DFT results

We ran HSE06 on ScZr2Si (I-4m2) and found that its lowest Γ-point phonon frequency excluding acoustic modes (imaginary reported as negative) is 114.4 cm⁻¹.